Q: What does transition-state theory on r²SCAN+rVV10 give for the reaction [C4H7O]H* + RuO4 → [C4H7O]ORuO2(OH)* at a full inhibitor layer of butanal (bound by butanal → C4H8O*; 0.9 per nm²) on amorphous Si3N4 film surface with NH2 and NH site densities of 4.3 and 4.3 nm⁻², respectively (10 Pa gas pressure, 1.16 nm² cell) (remark: not checked against measurements; its edge-sharing tetrahedra may be unusually reactive; one patch of a glass that a learned potential made; the slab has a lower form; with estimated vibrations)?
A: The lg(r_net / s⁻¹) per site, competing pathways excluded, T = 150 °C is 3.6, the lg(r_net / s⁻¹) per site, competing pathways excluded, T = 250 °C is 3.1 and the lg(r_net / s⁻¹) per site, competing pathways excluded, T = 350 °C is 2.9.

Task: estimate the transition-state theory on rev-vdW-DF2//r²SCAN+rVV10 result for the reaction [CHO2]* + HfCl4 → Cl* + [CHO2]HfCl3 at a full inhibitor layer of HCOOH (bound by HCOOH + OH* → CHO2* + H2O; 4.1 per nm²), less one molecule per cell, on amorphous SiO2 with 4.1 OH per nm² (1.45 nm² cell, gas at 10 Pa) (remark: not checked against measurements; an unconfirmed saddle; one patch of a glass that a learned potential made; the slab has a lower form; with estimated vibrations).
Answer: lg(r_net / s⁻¹) per site, competing pathways excluded, T = 150 °C 0.8, lg(r_net / s⁻¹) per site, competing pathways excluded, T = 250 °C 0.4 and lg(r_net / s⁻¹) per site, competing pathways excluded, T = 350 °C 0.3

Task: estimate the transition-state theory on HSE06-D3(BJ)//r²SCAN+rVV10 result for the reaction Hf(NMe2)4 → HfC8H24N4(H)* (in which the surface's O-H bond parts, with what it took from the surface in brackets; Hf(NMe2)4 = tetrakis(dimethylamido)hafnium) at a full inhibitor layer of ethanol (bound by EtOH + OH* → C2H5O* + H2O; 5.9 per nm²) on amorphous HfO2 with 6.7 OH per nm² (1.19 nm² cell, gas at 10 Pa) (remark: not checked against measurements; a product has no bond to the surface, and might desorb; one patch of a glass that a learned potential made; the product can fall back, so it assumes a further step that takes 1 s; with estimated vibrations).
Answer: lg(r_net / s⁻¹) per site, competing pathways excluded, T = 150 °C -34.7, lg(r_net / s⁻¹) per site, competing pathways excluded, T = 250 °C -32.0 and lg(r_net / s⁻¹) per site, competing pathways excluded, T = 350 °C -30.2

Task: estimate the transition-state theory on rev-vdW-DF2//r²SCAN+rVV10 result for the reaction Hf(NMe2)4 → Hf(NMe2)3* + NMe2* (Hf(NMe2)4 = tetrakis(dimethylamido)hafnium) at a full inhibitor layer of pyrrole (bound by pyrrole → C4H4N* + ½ H2; 4.7 per nm²) on W(110) (clean surface) (10 Pa gas pressure, 1.48 nm² cell) (remark: not checked against measurements; from a constrained structure, not a true saddle; the final products' energy is unknown; with estimated vibrations).
Answer: lg(r_net / s⁻¹) per site, competing pathways excluded, T = 150 °C -55.1, lg(r_net / s⁻¹) per site, competing pathways excluded, T = 250 °C -45.9 and lg(r_net / s⁻¹) per site, competing pathways excluded, T = 350 °C -39.7